First-principles data

Task: estimate the HSE06-D3(BJ)//r2SCAN+rVV10 result for the ligand transfer F* + TiCl4 → Cl* + TiFCl3, which hands Cl to a top In atom (originally bonded to 6 F; already with 1 Cl in place of as many F) on InF3(01-12) facet (1.17 nm² surface cell) (remark: not checked against measurements).
Answer: E_ads before reaction (negative = bound) -1.68 eV and net reaction energy including product desorption, relative to the separated reactants -0.23 eV

Q: What does HISS give for nitrogen substituting for oxygen in amorphous gallium zinc oxide with Ga:Zn = 2:1 (mean of the values at the individual sites) (remark: a learned potential made the glass; not checked against measurements, and a related check on crystals missed)?
A: The energy of reaction of ½N2 with the oxygen vacancy of charge 0 to give a filled site of charge -1 (Fermi level at the bottom of the conduction band, negative if energetically favourable) is -1.29 eV and the energy of reaction of ½N2 with the oxygen vacancy of charge +2 to give a filled site of charge -1 (Fermi level at the bottom of the conduction band, negative if energetically favourable) is -2.93 eV.

Task: estimate the r2SCAN+rVV10 result for the band of the O-H stretch of hydrogen-bonded OH bonded to Si (the higher in wavenumber of 2 such; one mode per cell) at the reacting site before the step O-Mo(NMe2)3* → O-MoH(NMe2)2* + MeN=CH2 (earlier: Mo(NMe2)4 binds at O-H and loses NMe2 as HNMe2) on α-cristobalite SiO2(101) slab bearing 4.9 single silanols (≡Si-OH) per square nanometer of surface (cell area 1.6 nm²) (remark: such values missed their lab check in r2SCAN+rVV10; rough for a hydrogen-bonded group).
Answer: anharmonicity-corrected wavenumber (Morse model) 3323 1/cm

Q: What does r2SCAN give for an O atom (bonded to 2 In and 1 Ga; to 3 In and 1 Ga without the defect; 3.72 Å from the defect) at interstitial H (charge +1; as a hydroxyl; nearest metals In at 2.6 Å, Ga at 2.6 Å, In at 2.7 Å, In at 2.8 Å and In at 3.5 Å) in amorphous In-Ga mixed oxide with a molar In-to-Ga ratio of 2:1 (remark: not checked against measurements; a learned potential made the glass; without the cell's charged background, about 0.2 eV higher per unit of positive charge; with the core hole its sign may differ)?
A: The initial-state chemical shift of the O 1s binding energy from its mean in the defect-free film is 0.02 eV and the O 1s binding energy shift without final-state effects, relative to the same atom in the absence of the defect is -0.01 eV.

Q: What does ωB97M-V/SMD//B3LYP-D4 with no outer waters give for the binding of Br⁻ to [Pd(H2O)4]²⁺ in aqueous solution to form [PdBr(H2O)3]⁺ and H2O (remark: this method missed its lab check; the method's mean absolute error on like measurements is 9.3 log units)?
A: The lg K for complex formation at 25 °C is 15.6 and the standard molar Gibbs energy of reaction at 25 °C is -89.0 kJ/mol.

Task: estimate the r2SCAN molecular dynamics result for the recoil ejection of F from the surface of (100) surface of aluminum, initially bare, with 25.1 fluorine atoms added per square nanometer (single recoil event of 9.64 eV, outermost F knocked outward at 0° to the surface normal, 2 F-Al bonds to the substrate, 1.27 nm² supercell at 0 K) (remark: the fragment may still share charge with the slab where its flight was stopped).
Answer: F restoring force (t = 5.58 fs) 4.13 eV/Å, F restoring force (t = 11.89 fs) 3.91 eV/Å, F restoring force (t = 18.01 fs) 3.04 eV/Å, F restoring force (t = 26.65 fs) 2.00 eV/Å and F restoring force (t = 36.89 fs) 0.11 eV/Å

Q: What does r2SCAN give for an O atom (bonded to 2 In and 1 Ga; 3.68 Å from the defect) at interstitial H (charge +1; as a hydroxyl; nearest metals In at 2.7 Å, In at 2.8 Å, Zn at 2.9 Å, Zn at 2.9 Å and Ga at 3.1 Å) in amorphous In-Ga-Zn oxide (In:Ga:Zn = 1:1:2) (remark: such values missed their lab check; a learned potential made the glass)?
A: The electric quadrupole coupling constant C_Q of the O-17 nucleus is 5.17 MHz and the EFG tensor asymmetry is 0.40.

Q: What does HSE06-D3(BJ)//r2SCAN+rVV10 give for the reaction GaCl3(g) → GaCl2* + Cl* (dissociative adsorption; GaCl2 goes to the As atom and Cl to the In atom) at two bonded surface atoms (bare In and bare As) on clean InAs(110) (1.57 nm² cell) (remark: not checked against measurements)?
A: The E_ads before reaction (negative = bound) is -2.50 eV and the reaction energy relative to the separated reactants is -2.00 eV.

Q: What does PBEsol on HSE06 geometries give for a Rh substitutional on Ga (Rh_Ga) in monoclinic gallium oxide (charge +2, spin 1, on the Ga site with 6 O at a mean 2.00 Å, about Cs symmetry, nucleus: O with 1 Rh at 1.91 Å and 2 Ga at 1.91 to 2.05 Å, 1.91 Å from the atom with the most spin, mean of 2 alike)?
A: The isotropic part of the ¹⁷O hyperfine tensor is -6.76 MHz, the anisotropic ¹⁷O hyperfine coupling constant b (A∥ = a + 2b) is -17.0 MHz, the ¹⁷O quadrupole coupling constant is -4.15 MHz and the local spin population from Voronoi analysis is 0.214 electrons.

Task: estimate the r2SCAN on HSE06 geometries result for the Ca-Fe pair (Ca_Ga–Fe_Ga) in gallium nitride (charge +1, spin 5/2, about Cs symmetry, nucleus: Ga with 4 N at 1.91 to 1.96 Å, 3.23 Å from the atom with the most spin, mean of 2 alike) (remark: the ground state is unsure).
Answer: ⁶⁹Ga quadrupole coupling constant -15.1 MHz and local spin population from Voronoi analysis 0.019 electrons

Task: estimate the r2SCAN+rVV10 result for a wurtzite Al0.67Sc0.33N(0001) film sandwiched between Ti-terminated TiN(111) electrodes under short-circuit conditions (8 cation planes thick, ordered alloy with zigzag chains of the rarer cation, rock-salt TiN strained to fit the film, abrupt single-domain model, polarized from bottom to top, with one added N atom in the layer of cation plane 6 from the bottom, one per 55 Å², neutral cell) (remark: not checked against measurements; the electrode is strained by up to 5.6%).
Answer: ΔE_f(added N), N2 reference at 0 K, uncorrected 2.43 eV, electrons transferred from defect to bottom-electrode atoms (Bader) -0.11, Bader electron transfer from the defect to the top electrode atoms -0.17 and Bader charge of the added N -1.44 e

Q: What does HSE06 on r2SCAN geometries give for a Zn atom (bonded to 4 O; 2.87 Å from the defect) at interstitial H (charge -1; as H on metal; nearest metals Zn at 1.7 Å, Ga at 1.9 Å, Ga at 2.8 Å, In at 2.8 Å and Zn at 2.9 Å) in a-InGaZnO (In:Ga:Zn = 1:3:6) (remark: such values missed their lab check; a learned potential made the glass; usually not the lowest form at this charge)?
A: The ⁶⁷Zn quadrupole coupling constant (C_Q) is -17.4 MHz.

Task: estimate the ωB97M-V/SMD//B3LYP-D4 result for the second transition state for Al–N bond cleavage by aqueous F⁻ in the AlN cluster model Al(OH)F(H2O)-NHAl(OH)2(H2O) (3 further explicit waters, etchant at 1 mol/L, a path on which the metal first binds the new group; at this point: Al-N breaks).
Answer: bond order (Wiberg) of the Al–N linkage to the departing fragment 0.12, central Al atomic charge (IAO) 1.56 e and partial charge on the leaving nitrogen from intrinsic atomic orbital analysis -1.08 e

Q: What does HSE06 on r2SCAN+rVV10 geometries give for polar orthorhombic (Pca21) ZrO2 with Sr on 3.12% of the cation sites and Nb on 6.25% of the cation sites (stress-free, one quasi-random Zr29Nb2SrO64 cell, uniform polarization reversal through the tetragonal structure)?
A: The computed energy band gap (at the transition state) is 4.82 eV.

Task: estimate the HSE06-D3//r2SCAN+rVV10 result for SiMe3Cl adsorbed on bare rutile GeO2(110) (coverage 0.93 per nm², reacted: split into SiC3H9 (on O) and Cl (on Ge), 1 Si-Cl bond opened) (remark: not checked against measurements; depends on the slab's thickness; other products may be lower).
Answer: reactive adsorption energy relative to the gas-phase molecule (negative = exothermic) -2.03 eV

Task: estimate the DD-PBE0 on HSE06 geometries result for the Lu-Ti pair (Lu_Hf–Ti_Hf) in monoclinic hafnium oxide (charge 0, spin 1/2, about C1 symmetry, nucleus: Hf with 7 O at 2.04 to 2.27 Å, 2.27 Å from the atom with the most spin) (remark: hardly checked against measurements for such a metal; the isotropic part lacks core polarization).
Answer: Hf-177 isotropic HFCC -12.6 MHz and ¹⁷⁷Hf dipolar HFC A_dip (A∥ = A_iso + 2A_dip) -0.59 MHz

Task: estimate the HSE06 result for interstitial Pd in Si2CN4 in Aea2 (with the pure elements as reservoirs) (remark: a lower state may be missing; a hybrid suits this metal reservoir poorly; not checked against measurements).
Answer: formation energy with the Fermi level at midgap 2.23 eV, preferred defect charge q with the electron chemical potential at mid-gap 0.00 e, defect formation energy of the +2 charge state for E_F at the valence band edge -1.03 eV, defect formation energy of the +1 charge state for E_F at the valence band edge -0.15 eV, defect formation energy of the 0 charge state for E_F at the valence band edge 2.23 eV and defect formation energy of the -1 charge state for E_F at the valence band edge 6.48 eV

Task: estimate the PBEsol on HSE06 geometries result for an oxygen divacancy (V_O–V_O) in tetragonal zirconium silicate in I4_1/amd (charge +1, spin 1/2, about C2v symmetry, nucleus: Zr with 6 O at 2.11 to 2.23 Å, 2.95 Å from the atom with the most spin).
Answer: local spin population from Voronoi analysis 0.162 electrons

Q: What does r2SCAN+rVV10 with HSE06 band edges give for Au in an interstitial position (Au_i) in cubic In3AlAs4 in P-43m (ordered alloy, under the most favorable growth conditions for the defect, Δμ_Au = 0 eV relative to the elemental phase) (remark: a lower state may be missing; not checked against measurements)?
A: The defect formation energy of the +2 charge state for E_F at the valence band edge is 1.41 eV, the defect formation energy of the +1 charge state for E_F at the valence band edge is 1.01 eV, the defect formation energy of the -1 charge state for E_F at the valence band edge is 3.49 eV and the formation energy with the Fermi level at midgap is 1.53 eV.

Task: estimate the RPBE result for gallium at the Σ9 (221)[1-10] symmetric tilt grain boundary in bcc molybdenum (1 solute atom per 0.89 nm²) (remark: only its sign in r2SCAN was checked against measurements).
Answer: Rice-Wang change in work of separation per solute atom, solute at its most stable site on either fracture surface (negative if embrittling) -0.78 eV

Q: What does harmonic transition-state theory on RPBE//rev-vdW-DF2 give for the reaction Si2Cl6* → SiCl2SiCl3* + Cl* on Ni-terminated δ-Ni2Si(100) (axes b < a < c) precovered with 3.8 Cl per nm² (1.05 nm² cell) (remark: the layer rearranges into a higher form than its reference, and a lower one may exist; any barrier to entering the layer is left out; DFT didn't follow the whole path; may be too fast, as any rise to the separated fragments isn't counted)?
A: The log10 of the reactive sticking coefficient at 300 °C, neglecting site blocking by the layer is -17.9.

Task: estimate the r2SCAN result for an O atom (bonded to 4 Zn; 3.79 Å from the defect) at an O vacancy (charge 0; the missing O was bonded to 1 In and 3 Zn; nearest metals Zn at 1.6 Å, In at 1.6 Å, Zn at 2.2 Å, Zn at 2.8 Å and In at 3.3 Å) in amorphous In-Zn mixed oxide with a molar In-to-Zn ratio of 1:2 (remark: not checked against measurements; a learned potential made the glass; it may ionize in a larger cell; with the core hole its sign may differ).
Answer: initial-state chemical shift of the O 1s binding energy from its mean in the defect-free film -0.25 eV and O 1s binding energy shift without final-state effects, relative to the same atom in the absence of the defect 0.00 eV

Q: What does r2SCAN+rVV10 give for Na+Y co-substituted rocksalt ZnO (cation-site fractions: 8.33% Na, 8.33% Y) (stress-free, Zn40Na4Y4O48 SQS supercell, one configuration)?
A: The V per cation is 20.34 Å3.

Q: What does HSE06 give for the Ge-Sc pair (Ge_Al–Sc_Al) in aluminum nitride (charge 0, spin 1/2, about C1 symmetry, nucleus: Al with 4 N at 1.87 to 1.90 Å, 3.17 Å from the atom with the most spin) (remark: this charge is never the stable one; the isotropic part lacks core polarization)?
A: The aluminum-27 A-tensor principal value closest to zero is 16.2 MHz, the aluminum-27 A-tensor principal value ranked second by magnitude is 16.6 MHz and the ²⁷Al principal hyperfine constant A_ii (largest in magnitude) is 20.8 MHz.